r2SCAN meta-GGA predicts that Y₅Ni₈Cu₄ in No. 44 has a density of 7.19 g/cm³, an energy above competing phases of 45 meV/atom, a cohesive energy of 4.59 eV/atom and a states at Fermi level of 0.50 per eV per atom. r2SCAN meta-GGA predicts that RaNi₂B₂ in No. 63 has a density of 7.21 g/cm³, an energy above competing phases of -13 meV/atom, a cohesive energy of 4.92 eV/atom and a states at Fermi level of 0.50 per eV per atom. r2SCAN meta-GGA predicts that Ti₅ON₃ in No. 166 has a density of 5.24 g/cm³, an energy above competing phases of 98 meV/atom, a cohesive energy of 6.41 eV/atom and a states at Fermi level of 0.63 per eV per atom. r2SCAN meta-GGA gives Ba₂TiPoO₆ in No. 225 a density of 7.05 g/cm³, an energy above competing phases of 19 meV/atom and a cohesive energy of 5.44 eV/atom. LAK gives Na2Zn2Al7P9 in Imm2 a density of 2.55 g/cm³ and an energy above competing phases of 29 meV/atom. r2SCAN meta-GGA gives Zn₂₂Be₃S₂₄ in No. 1 a density of 3.96 g/cm³ and a cohesive energy of 3.28 eV/atom. r2SCAN+U gives BaNdGaO₄ in No. 19 a density of 6.66 g/cm³. r2SCAN+rVV10 predicts that Ag₈Hg₃RhSn₄Te₈Se₈ in No. 5 has a density of 6.45 g/cm³, an energy above competing phases of 104 meV/atom, a cohesive energy of 2.95 eV/atom and a states at Fermi level of 0.10 per eV per atom. r2SCAN meta-GGA predicts that AgZn6AlTe2S6 in Cm has a density of 4.59 g/cm³, an energy above competing phases of 82 meV/atom and a cohesive energy of 3.12 eV/atom. r2SCAN+rVV10 predicts that GaSi₃Sb in No. 9 has a density of 3.96 g/cm³, an energy above competing phases of 118 meV/atom and a cohesive energy of 4.02 eV/atom. In experiments on PbSe (Fm-3m), the density is 8.15 g/cm³ (cubic). vdW-DF3-opt2 predicts that rock-salt PbSe in No. 225 has a density of 8.16 g/cm³ and an energy above competing phases of -306 meV/atom. r2SCAN meta-GGA gives Na₂Sr₁₀Zn₁₂O₂₂(O₂) in No. 1 a density of 5.28 g/cm³, an energy above competing phases of 52 meV/atom and a cohesive energy of 4.31 eV/atom. r2SCAN meta-GGA gives Y3TaS7 in P63mc a density of 4.51 g/cm³ and a cohesive energy of 5.63 eV/atom. r2SCAN meta-GGA gives InZrF₇ in No. 14 a density of 4.53 g/cm³, an energy above competing phases of 13 meV/atom and a cohesive energy of 5.07 eV/atom. r2SCAN meta-GGA gives Cu3Au-type PaIr₃ a density of 20.00 g/cm³, an energy above competing phases of -222 meV/atom, a cohesive energy of 7.83 eV/atom and a states at Fermi level of 0.42 per eV per atom. r2SCAN meta-GGA predicts that LiY₃Pd₂ in No. 227 has a density of 6.11 g/cm³, an energy above competing phases of 99 meV/atom, a cohesive energy of 4.22 eV/atom and a states at Fermi level of 0.60 per eV per atom. When GeO2 (amorphous) is measured, the density is 3.667 g/cm³. When GeO2 (phase not stated) is measured, the cohesive energy is 340.9 kcal/mol (atomization energy per formula unit). r2SCAN meta-GGA gives GeO₂ in No. 8 a density of 6.05 g/cm³, an energy above competing phases of 26 meV/atom and a cohesive energy of 4.98 eV/atom. r2SCAN meta-GGA predicts that Be₈Ge₈P₁₅N in No. 1 has a density of 3.49 g/cm³, an energy above competing phases of 63 meV/atom and a cohesive energy of 3.98 eV/atom. r2SCAN+rVV10 predicts that CdIn₂SnP₄ in No. 82 has a density of 4.79 g/cm³, an energy above competing phases of 7 meV/atom and a cohesive energy of 3.29 eV/atom. r2SCAN meta-GGA predicts that Au2Al3Si in Pn-3m has a density of 7.84 g/cm³, an energy above competing phases of 78 meV/atom, a cohesive energy of 4.01 eV/atom and a states at Fermi level of 0.25 per eV per atom. r2SCAN meta-GGA predicts that CsHfON in No. 24 has a density of 6.44 g/cm³, an energy above competing phases of 55 meV/atom and a cohesive energy of 5.70 eV/atom. r2SCAN meta-GGA gives Co3Ni2Pt in C2/m a density of 11.73 g/cm³, an energy above competing phases of 51 meV/atom, a cohesive energy of 4.90 eV/atom and a states at Fermi level of 0.79 per eV per atom. r2SCAN meta-GGA gives CeBiHf₆Si₈O₃₂ in No. 82 a density of 7.40 g/cm³, an energy above competing phases of 104 meV/atom and a cohesive energy of 6.77 eV/atom. r2SCAN+rVV10 gives NdAgS2 in R-3m a density of 5.89 g/cm³ and an energy above competing phases of 70 meV/atom. HSE06 hybrid DFT predicts that Ho₁₅Ga₂₉Sb in No. 8 has a density of 8.21 g/cm³ and an energy above competing phases of 22 meV/atom. r2SCAN meta-GGA gives CsW6N9 in P-62m a density of 10.02 g/cm³, an energy above competing phases of 124 meV/atom, a cohesive energy of 6.17 eV/atom and a states at Fermi level of 0.28 per eV per atom. r2SCAN+rVV10 gives AgPt₂IrSe₆ in No. 162 a density of 8.77 g/cm³, an energy above competing phases of 60 meV/atom and a cohesive energy of 4.25 eV/atom. r2SCAN meta-GGA gives Rh₃Au₂Al₄ in No. 139 a density of 10.46 g/cm³, a cohesive energy of 5.03 eV/atom and a states at Fermi level of 0.256 per eV per atom. r2SCAN+U predicts that Cs₈Mo₃AsO₁₆ in No. 2 (non-spin-polarized) has a density of 4.31 g/cm³. r2SCAN meta-GGA predicts that full-Heusler Ru₂TiSn has a density of 10.02 g/cm³, an energy above competing phases of -137 meV/atom and a cohesive energy of 5.78 eV/atom. r2SCAN meta-GGA gives CrNb10VAsTe15 in Pm a density of 7.39 g/cm³, an energy above competing phases of 62 meV/atom, a cohesive energy of 4.42 eV/atom and a states at Fermi level of 0.42 per eV per atom. r2SCAN+U predicts that NiH₄As₂O₈ in No. 13 has a density of 3.67 g/cm³ and an energy above competing phases of 32 meV/atom.